Simulation summary

formula, symmetry, case, functional, remark, result
"Si-doped m-ZrO2 (space group P21/c), 3.12 cat.% Si, with uncompensated O vacancies at 1.56% of O sites", -, "relaxed lattice parameters and positions (zero stress), one Zr31SiO63 SQS, no configurational averaging", r²SCAN+rVV10, not checked against measurements, calculated E_g (counting any defect levels) 1.29 eV
AlN constrained to the flat-layered hexagonal structure with In (8.33% of total cations) progressively filling consecutive cation layers stacked along [0001], -, "σ = 0, Al44In4N48 supercell", HSE06 on r²SCAN+rVV10 geometries, this method missed its lab check, calculated E_g (counting any defect levels) 4.06 eV
180° domain wall on the (21-30) plane in wurtzite ZnO, -, "IDB* inversion domain boundary, kinks every 2½ unit cells, wall step by motion of these kinks, biaxial strain of -2% normal to the c axis", HSE06 on r²SCAN+rVV10 geometries, not checked against measurements; small changes of the gap are unreliable, "calculated E_g (of a single domain, on the supercell's k-mesh) 2.51 eV; calculated E_g (with the walls, on the supercell's k-mesh) 2.52 eV; valence band edge relative to the single-domain value 0.03 eV; E_c − E_c(single domain) 0.04 eV"
polar orthorhombic (Pca21) HfO2 with Sm on 12.5% of the cation sites and compensating vacancies on 3.12% of the O sites, -, "stress-free, one quasi-random Hf28Sm4O62 cell, lowest unconstrained path found for polarization reversal in 32 formula units", HSE06 on r²SCAN+rVV10 geometries, 4f levels left out, calculated E_g (at the transition state) 5.22 eV
layered hexagonal (held flat) GaN with Er on 8.33% of the cation sites, -, "stress-free, one quasi-random Ga44Er4N48 cell", DFT (LDA), the same calculation in HSE06 missed its lab check; 4f levels left out, calculated E_g (counting any defect levels) 1.56 eV
Hf0.5Zr0.5O2 (polar orthorhombic Pca2₁) doped with Sr on 6.25% of the cation sublattice and charge-balanced by vacancies on 3.12% of O sites, -, "(001) film, ε_xx = ε_yy = 0%, single SQS cell (Hf15Zr15Sr2O62)", DFT-r2SCAN, not checked against measurements, calculated E_g (counting any defect levels) 4.07 eV
perovskite CaTiO3 with 1 Al for Ti and 1 Nb for Ti in 8 formula units, -, "lowest arrangement found, stress-free, space group P-1", HSE06 on r²SCAN+rVV10 geometries, not checked against measurements, calculated E_g 3.72 eV
Hf0.5Zr0.5O2 (polar orthorhombic Pca2₁) doped with Y on 6.25% of the cation sublattice and charge-balanced by vacancies on 1.56% of O sites, -, "coherent with the (111) plane of the polar phase at -2% biaxial strain, in its own most stable orientation, one SQS supercell (Hf15Zr15Y2O63)", r²SCAN+rVV10, not checked against measurements, calculated E_g (counting any defect levels) 3.78 eV
Sr3Hf2O7, Cmc21, -, DD-PBE0 on r²SCAN+rVV10 geometries, -, calculated E_g 6.50 eV
wurtzite GaN with 33.3% La on the cation sublattice, -, "(0001)-oriented film at +1% biaxial strain, single Ga32La16N48 special quasirandom structure, lowest unconstrained polarization-switching path found for 48 formula units", HSE06 on r²SCAN+rVV10 geometries, -, calculated E_g (at the transition state) 2.31 eV
perovskite SrTiO3 with 1 Hf for Ti in 4 formula units, -, "stress-free, space group P1", HSE06 on r²SCAN+rVV10 geometries, not checked against measurements; its symmetry isn't settled, calculated E_g 3.64 eV
nonpolar Pbcn phase of Hf0.5Zr0.5O2 with 3.12% cation-site Al and 1.56% anion-site F substitution, -, "relaxed lattice parameters and positions (zero stress), one Zr16Hf15AlO63F SQS, no configurational averaging", HSE06 on r²SCAN+rVV10 geometries, not checked against measurements, calculated E_g (counting any defect levels) 6.16 eV
"CaTiO3 (perovskite, 8 f.u.) with Ta-for-Ti substitution (×2) and Ca vacancy (×1)", -, "lowest in energy of the arrangements tried, cell shape and volume relaxed, space group P1", HSE06 on r²SCAN+rVV10 geometries, not checked against measurements, calculated E_g 4.01 eV
polar orthorhombic (Pca21) Hf0.5Zr0.5O2 with La on 6.25% of the cation sites and F on 3.12% of the anion sites, -, "zero stress, single Hf15Zr15La2O62F2 SQS, homogeneous polarization switching via the tetragonal phase", HSE06 on r²SCAN+rVV10 geometries, -, calculated E_g (at the transition state) 5.83 eV
wz-AlN alloyed with P at an anion fraction of 4.17%, -, "σ = 0, Al48P2N46 supercell", DFT-HSE06, this method missed its lab check, calculated E_g (counting any defect levels) 4.71 eV
"P42/nmc polymorph of ZrO2 with an overall cation-site Sr occupancy of 6.25%, a compensating O-site vacancy fraction of 3.12% and the dopants ordered to fill contiguous cation planes one at a time, perpendicular to the polar polymorph's c axis", -, "σ = 0, Zr30Sr2O62 supercell", DFT-r2SCAN, "not checked against measurements; the tetragonal cell is distorted, and is tetragonal only on average", calculated E_g (counting any defect levels) 4.20 eV
polar orthorhombic (Pca21) ZrO2 with Sc on 6.25% of the cation sites and Nb on 6.25% of the cation sites, -, "stress-free, one quasi-random Zr28Sc2Nb2O64 cell, lowest unconstrained path found for polarization reversal in 32 formula units", HSE06 on r²SCAN+rVV10 geometries, -, calculated E_g (at the transition state) 4.84 eV
"(Al, Nb) co-doped monoclinic ZrO2 (P21/c) with 12.5% Al and 12.5% Nb on the cation sites", -, "relaxed lattice parameters and positions (zero stress), one Zr24Al4Nb4O64 SQS, no configurational averaging", DFT (LDA), not checked against measurements, calculated E_g (counting any defect levels) 2.86 eV
wurtzite Al0.83Sc0.17N with 4.17% Gd on the cation sublattice, -, "relaxed lattice parameters and positions (zero stress), one Al38Sc8Gd2N48 SQS, no configurational averaging", DFT-PBEsol, the same calculation in HSE06 missed its lab check; 4f levels left out, calculated E_g (counting any defect levels) 3.53 eV
an antiparallel bilayer of HfSe2 in AbC AcB stacking, -, "under a vertical pressure of 2 GPa, sites lettered from the bottom, anions in capitals", r²SCAN+rVV10, not checked against measurements, calculated E_g 0.87 eV
ZrO2 (polar orthorhombic Pca2₁) doped with Mg on 3.12% of the cation sublattice and charge-balanced by vacancies on 1.56% of O sites, -, "biaxially strained (+2%) (001) film, single Zr31MgO63 SQS, coherent polarization reversal through the tetragonal structure", HSE06 on r²SCAN+rVV10 geometries, "the band's highest image may be no saddle; the tetragonal structure is no minimum here, so the path may pass by others", calculated E_g (at the transition state) 5.49 eV
layered hexagonal (held flat) Al0.67Sc0.33N with Ge on 18.8% of the cation sites and compensating vacancies on 6.25% of the cation sites, -, "stress-free, one quasi-random Al20Sc16Ge9N48 cell", HSE06 on r²SCAN+rVV10 geometries, this method missed its lab check, calculated E_g (counting any defect levels) 3.09 eV
"Al0.67Sc0.33N, layered hexagonal, buckling suppressed by constraint, La dopant on 4.17% of cation sites", -, "relaxed lattice parameters and positions (zero stress), one Al30Sc16La2N48 SQS, no configurational averaging", HSE06 on r²SCAN+rVV10 geometries, this method missed its lab check, calculated E_g (counting any defect levels) 2.45 eV
wurtzite AlN with 8.33% Ga and 8.33% Gd on the cation sublattice, -, "relaxed lattice parameters and positions (zero stress), one Al40Ga4Gd4N48 SQS, no configurational averaging", DFT-HSE06, this method missed its lab check; 4f levels left out, calculated E_g (counting any defect levels) 4.53 eV
polar orthorhombic (Pca21) ZrO2 with Si on 6.25% of the cation sites and uncompensated vacancies on 3.12% of the O sites, -, "stress-free, one quasi-random Zr30Si2O62 cell", DFT-r2SCAN, not checked against measurements, calculated E_g (counting any defect levels) 1.42 eV
wurtzite AlN with 16.7% Li and 16.7% V on the cation sublattice, -, "relaxed lattice parameters and positions (zero stress), one Al32Li8V8N48 SQS, no configurational averaging", r²SCAN+rVV10, "the same calculation in HSE06 missed its lab check; a structure wasn't relaxed in its final electronic state; a structure has almost no gap, so the k-mesh may be too coarse", calculated E_g (counting any defect levels) 0.05 eV
Hf0.5Zr0.5O2 (polar orthorhombic Pca2₁) doped with Gd on 6.25% of the cation sublattice and charge-balanced by vacancies on 1.56% of O sites, -, "(001) film with ε_xx = ε_yy = -3% in the film plane, one Hf15Zr15Gd2O63 SQS supercell, homogeneous reversal, former spacer layers carrying the polarization afterwards and former polar layers acting as spacers", HSE06 on r²SCAN+rVV10 geometries, 4f levels left out, calculated E_g (at the transition state) 5.11 eV
HfO2 (polar orthorhombic Pca2₁) doped with Bi on 6.25% of the cation sublattice and charge-balanced by vacancies on 1.56% of O sites, -, "0 GPa, one Hf30Bi2O63 quasirandom supercell, lowest of the unconstrained ferroelectric switching paths found, 32 formula units", HSE06 on r²SCAN+rVV10 geometries, -, calculated E_g (at the transition state) 3.78 eV
"orthorhombic (oIII, Pca2_1) HfO2 with 4.69% of its oxygen sites left vacant without charge compensation", -, "Pbcm-mediated uniform switching, O displaced through the metal planes, Hf32O61 supercell, no external stress", HSE06 on r²SCAN+rVV10 geometries, -, calculated E_g (at the transition state) 2.22 eV
wurtzite Al0.83Sc0.17N with 16.7% In on the cation sublattice, -, "0 GPa, one Al32Sc8In8N48 quasirandom supercell, lowest of the unconstrained ferroelectric switching paths found, 48 formula units", HSE06 on r²SCAN+rVV10 geometries, -, calculated E_g (at the transition state) 3.52 eV
tetragonal (P42/nmc) HfO2 with Gd on 6.25% of the cation sites and compensating vacancies on 1.56% of the O sites, -, "clamped to the polar phase's (111) plane at 0% biaxial strain, in its own lowest orientation, one quasi-random Hf30Gd2O63 cell", HSE06 on r²SCAN+rVV10 geometries, "not checked against measurements; the tetragonal cell is distorted, and is tetragonal only on average; 4f levels left out", calculated E_g (counting any defect levels) 6.14 eV
polar orthorhombic (Pca21) HfO2, -, "clamped to the polar phase's (011) plane at +1% biaxial strain, in its own lowest orientation", HSE06 on r²SCAN+rVV10 geometries, not checked against measurements, calculated E_g 6.12 eV